Calculated properties

Task: estimate the DFT (PBEsol) result for the band of the Ga-O stretch of OH bonded to Ga (mixed with the torsion of OH bonded to Ga; motion of the slab's own bonds; 10 modes per cell) on GaN(0001) with H₂O on one quarter of the topmost Ga atoms and OH on all the others (cell area 1.0 nm²) (remark: not checked against measurements; the slab has an unscreened polarization field; rough, from few k-points).
Answer: infrared intensity (per cell, summed over both in-plane directions) 740 km/mol

Task: estimate the DFT (PBEsol) result for the band of the umbrella of CH3 bonded to N (mixed with the antisymmetric deformation of CH3 bonded to Si; 2 modes per cell) at the reacting site before the step O-H* + O-SiMe2(NMe2)* → (O)2SiMe2* + HNMe2 (earlier: SiMe2(NMe2)2 binds at O-H and loses NMe2 as HNMe2) on OH-terminated amorphous SiO₂ (4.1 OH nm⁻²) (cell area 1.5 nm²) (remark: not checked against measurements; one small patch, and a learned potential made the glass).
Answer: infrared intensity (per cell, field normal to the surface) 0.2 km/mol

Q: What does r2SCAN+rVV10 give for the band of the scissor of SiH2 bonded to Si (mixed with the scissor of SiH2 bonded to two Si; one mode per cell) at the reacting site after the step Si2H6(g) → Si2H5* + H* (at the two atoms of one dimer (bare Si and bare Si)) on clean Si(001)-(2×1) surface (cell area 2.4 nm²) (remark: not checked against measurements; this method's intensities are noisy on Si and Ge, and weak ones by twofold or more; the product may have lower forms)?
A: The infrared intensity (per cell, field normal to the surface) is 0.3 km/mol.

Q: What does r2SCAN+rVV10 give for the band of the bend of OH bonded to two Hf (the highest in wavenumber of 4 such; one mode per cell) at the reacting site before the step (O)2HfCl2* + H2O → (O)2HfCl(OH)* + HCl (earlier: HfCl4 binds at O-H and loses Cl as HCl, then the grafted group loses Cl as HCl to another O-H) on hydroxylated (1̄11) surface of monoclinic HfO₂ with 2.3 terminal OH/nm² and 2.3 bridging OH/nm² (cell area 1.3 nm²) (remark: not checked against measurements)?
A: The infrared intensity (per cell, field normal to the surface) is 1.1 km/mol.

Q: What does r2SCAN+rVV10 give for the band of the bend of GeH bonded to three Ge (24 modes per cell) on fully H-covered Ge(110) surface (one terminal H per first-layer Ge) (cell area 1.4 nm²) (remark: not checked against measurements; this method's intensities are noisy on Si and Ge, and weak ones by twofold or more)?
A: The infrared intensity (per cell, field normal to the surface) is 4.4 km/mol.

Q: What does DFT (PBEsol) give for the band of the wag of NH2 bonded to two Si (one mode per cell) at the reacting site before the step N-MoF5* + N2H4 → N-MoF4(NHNH2)* + HF (earlier: MoF6 binds at N-H and loses F as HF; one surface proton had also moved) on β-phase Si₃N₄ (0001) surface with areal densities of 6.0 NH₂/nm² and 6.0 NH/nm² (cell area 1.5 nm²) (remark: not checked against measurements)?
A: The infrared intensity (per cell, field normal to the surface) is 9.3 km/mol.

Q: What does rev-vdW-DF2 give for the band of the O-H stretch of OH bonded to two Zr (4 modes per cell) at the reacting site before the step O-H* + MoO2Cl2 → O-MoO2Cl* + HCl on hydroxylated monoclinic ZrO₂(1̄11) (bridging OH density 4.5 nm⁻²) (cell area 1.3 nm²) (remark: not checked against measurements)?
A: The infrared intensity (per cell, field normal to the surface) is 30 km/mol.

Q: What does DFT (PBEsol) give for the band of the bend of OH bonded to two Al (mixed with the Al-O stretch of OH bonded to two Al; the 5th highest in wavenumber of 5 such; 2 modes per cell) at the reacting site after the step O-H* + MoCl5 → O-MoCl4* + HCl on hydroxyl-terminated α-Al₂O₃(0001) (15.3 μ-OH/nm²) (cell area 1.4 nm²) (remark: not checked against measurements; the product may have lower forms; less sure, as it couples to atoms that were held)?
A: The infrared intensity (per cell, field normal to the surface) is 20 km/mol.

Task: estimate the DFT (PBEsol) result for the band of the skeletal bend at CH2 bonded to C and N (mixed with the antisymmetric Hf-N stretch of N bonded to two C and Hf; skeletal bend at N bonded to two C and Hf; one mode per cell) at the reacting site after the step N-H* + Hf(NEtMe)4 → N-Hf(NEtMe)3* + HNEtMe on AlN(101̄0) slab with a single H adsorbed on every top-layer N and a single NH₂ on every top-layer Al (cell area 0.9 nm²) (remark: not checked against measurements; the product may have lower forms; rough, from few k-points).
Answer: infrared intensity (per cell, summed over both in-plane directions) 30 km/mol

Q: What does rev-vdW-DF2 give for the band of the bend of OH bonded to Ta (the highest in wavenumber of 3 such; one mode per cell) on OH-terminated amorphous Ta₂O₅ (4.7 OH nm⁻²) (cell area 1.3 nm²) (remark: not checked against measurements; one small patch, and a learned potential made the glass)?
A: The infrared intensity (per cell, field normal to the surface) is 82 km/mol.

Task: estimate the DFT (PBEsol) result for the band of the twist of CH2 bonded to C and S (mixed with the rock of CH3 bonded to C; one mode per cell) at the reacting site after the step EtSH → SEt* + H* (EtSH dissociates at a bond to H) on pristine Ru(0001) (cell area 1.0 nm²) (remark: not checked against measurements; the product may have lower forms).
Answer: infrared intensity (per cell, field normal to the surface) 0.0 km/mol